Simulation summary

* FeAg3F7 in Cmmm, +3.6% shear strain between [100] and [001]: PBEsol+DMFT calculated Eg 0.0 eV
* CdHgZnTe₃ in P3m1: r2SCAN K0 43 GPa
* ZnHgSi₂P₄ in I4̄: r2SCAN (remark: doubtful) electron effective mass 0.34 m0
* Ge4Se3Te in Pm: r2SCAN hole effective mass (harmonic mean over directions) 0.312 m0
* BaPt₃B in P4mm: RPA@r²SCAN enthalpy of formation -0.5 eV atom⁻¹
* FeCo₂Ni in I4̄m2, -1.6% biaxial strain in the (001) plane: MEAM (force field) elastic strain energy 5.224 meV/atom, average of the two in-plane principal stresses (tension taken as positive) -4.784 GPa
* TiMoCu₄Ag₂ in P4̄m2: PBEsol enthalpy of formation 0.4 eV atom⁻¹
* La5As4Sb in I4/mmm, +1.5% biaxial strain in the (001) plane: r2SCAN average volume per atom 32 Å3/atom
* SnHfMoS6 in P3m1: PBEsol+SOC calculated Eg 0.0 eV
* Ga7P2As3Sb2 in R3m: TM (remark: doubtful: it includes the strain energy of another functional's geometry) enthalpy of formation -0.2 eV atom⁻¹
* Co₂AgCu in R3̄m, spins up-down-up-down: PBEsol average nearest-neighbor distance ⟨dNN⟩ 2.520 Å
* Cs2U2O7 in C2/m, +0.75% biaxial strain in the (001) plane: HSE06 calculated minimum direct band gap 3.546 eV